According to r2SCAN ΔSCF, an In atom (with a share of the trapped electrons; neighbours O at 2.09, 2.11, 2.22 and 2.33 Å; nearest metal In at 2.86 Å; 2.14 Å from the defect) at an O vacancy (charge 0; the missing O was bonded to 3 In; nearest metals In at 1.9 Å, In at 2.1 Å, In at 2.4 Å, Ga at 3.3 Å and Ga at 3.6 Å) in amorphous InGaZnO4 with a low mass density of 4.75 g cm⁻³ (remark: not checked against measurements; a learned potential made the glass) has an In 3d binding energy relative to the average for indium in the defect-free film of -0.08 eV.
According to rev-vdW-DF2, Nb(CH2)(CH3)2Cl2* on Si-terminated NbSi2(10-12) (remark: a bond is so stretched that an adsorbate may be little more than its pieces; some starts fell apart, so it may be short-lived) has a shortest Nb–Si bond length between adsorbate and surface of 2.67 Å, a shortest bond from adsorbate Nb to surface Nb of 3.18 Å, a shortest C–Si bond length between adsorbate and surface of 1.93 Å, a shortest C–Nb bond length between adsorbate and surface of 2.46 Å, a shortest H–Nb bond length between adsorbate and surface of 2.02 Å and a shortest Cl–Nb bond length between adsorbate and surface of 2.55 Å.
According to ωB97M-V//ωB97X-D3(BJ), the gas-phase dissociation ZnMe(tBu)⁺ → ZnMe⁺ + tBu (remark: not checked against measurements) has an E_diss at 0 K of 2.05 eV.
According to DD-PBE0 on HSE06 geometries, a defect pair of a zinc substitutional and carbon in an interstitial position in c-elemental silicon (charge -1, spin 1/2, about C2v symmetry, nucleus: C with 2 Si at 1.79 to 1.80 Å and 1 Zn at 1.94 Å, part of the defect and with the most spin) (remark: a lower, rearranged state exists) has an isotropic HFCC for ¹³C of 44.7 MHz, an anisotropic ¹³C HFC A_aniso (A∥ = A_iso + 2A_aniso) of 44.0 MHz and a spin density integrated over the atom's Voronoi cell of 0.510 electrons.
At the harmonic transition-state theory on r2SCAN+rVV10//rev-vdW-DF2 level, the RhCl(PF3)2 + Si → Rh(PF3)2 + SiCl reaction with all species adsorbed on Rh(211) (remark: the same calculation in rev-vdW-DF2 missed its lab check on barriers; a bond is so stretched that an adsorbate may be little more than its pieces; the barrier may be far too high, as the path may not begin at the reactant's lowest pose; only an estimate, as no saddle converged; the slab's lower magnetic state isn't used; further bonds break past the saddle) shows a log10 of the forward rate constant in s⁻¹ at 200 °C, per site at unit coverages of -1.5, a log10 of the forward rate constant in s⁻¹ at 300 °C, per site at unit coverages of 0.9 and a log10 of the forward rate constant in s⁻¹ at 400 °C, per site at unit coverages of 2.6.
According to r²SCAN, Li on Ga's site next to interstitial Li in wurtzite GaN (space group P63mc) (charge -1, Cs symmetry, local vibrational mode: the 2nd highest of 9 found about its light atoms, mainly a stretch of N-Li) (remark: further local modes may be missing; may lie within the host's longitudinal optical band) has a harmonic vibrational wavenumber of 772 cm-1, a harmonic wavenumber (⁶Li in place of ⁷Li at both of the defect's Li) of 782 cm-1 and a harmonic frequency ω with nitrogen-15 substituted for one nitrogen-14 atom at a distance of 1.90 Å from the defect's lithium of 760 cm-1.
According to r²SCAN, polar orthorhombic (Pca21) ZrO2 with Mg on 9.38% of the cation sites and compensating vacancies on 4.69% of the O sites (fully relaxed, single Zr29Mg3O61 SQS) (remark: not checked against measurements; a more distorted form of the stress-free polar phase is lower) has a cell length a of 5.228 Å, a b lattice parameter of 5.090 Å and a cell parameter c of 5.098 Å.
According to ωB97M-V/C-PCM//B3LYP-D4, the aqueous cleavage of the Si-O bond of Si(OSiH3)2(OH)-OSiH3 (a cluster model of SiO2) by HF2⁻ with NH4⁺ (3 further explicit waters, etchant at 1 mol/L, its parts already together, associative path) (remark: this method missed its lab check) has a ΔG of the reactant complex vs. separated reactants (25 °C) of 24.6 kJ mol⁻¹, an activation free energy from the separated reactants to the first transition state (Si–F bond formation) at 25 °C of 59.6 kJ mol⁻¹, a free energy of intermediate 1 (adduct) at 25 °C with respect to the separated reactants of 39.8 kJ mol⁻¹, a G(TS2) − G(separated reactants) for H transfer at 25 °C of 49.9 kJ mol⁻¹, a G(INT2, adduct) − G(separated reactants) at 25 °C of 43.1 kJ mol⁻¹ and a TS3 free energy vs. free reactants (Si-O bond rupture, 25 °C) of 50.2 kJ mol⁻¹.
According to harmonic transition-state theory on rev-vdW-DF2, the reaction SiClI3* → SiI3* + Cl* on Si-terminated ZrSi2(021) (axes c < a < b) (remark: this method missed its lab check on barriers; the path may rise further; only an estimate, as no saddle converged) has a log10 k_fwd (s⁻¹) at 200 °C of 11.7, a log10 k_fwd (s⁻¹) at 300 °C of 11.7, a log10 k_fwd (s⁻¹) at 400 °C of 11.7, a log10 of the reverse rate coefficient in s⁻¹ per surface site at 300 °C, for unit coverages of the reacting species of -1.4 and a reactive sticking coefficient at 300 °C (log10) of 0.0.
According to PBE0-D3(BJ)/SMD//B3LYP-D4, the aqueous reaction H2O2 + Sn(OH)3(OIn(OH)2(H2O)) → Sn(OH)3(OOH) + In(OH)3(H2O) (undissociated molecules at 1 mol/L in pure water, no explicit solvent) (remark: checked against only a few measurements) has a ΔG of reaction (25 °C) of 21.5 kJ mol⁻¹.
According to r²SCAN, a free-standing [111] NW (diameter 0.79 nm) of titanium mononitride (TiN) (space group Fm-3m) (38 atoms per unit cell, composition Ti19N19) (remark: this method missed its lab check on elements' work functions; magnetic here, unlike the bulk, perhaps spuriously) has a work function Φ of 3.49 eV.
According to HSE06, Mg on Sb's site in rhombohedral Sb2Te3 (space group R-3m) (remark: this method missed its lab check) has a highest stable charge state of 0.00 e and a lowest thermodynamically stable charge state of -1 e.